{"compound": "a single Pd adatom on monolayer 1T-HfS2", "method": "r²SCAN+rVV10", "nearest-neighbor S distance at the saddle point of the minimum-barrier hop [Å]": 2.29, "hTS of the easiest hop (zero at the clean surface's outermost atom) [Å]": 1.11, "net atomic charge from Bader analysis at the saddle of the easiest hop [e]": 0.08, "size of the adatom's Hirshfeld spin moment at the activated state of the easiest hop [Bohr magnetons]": 0.00}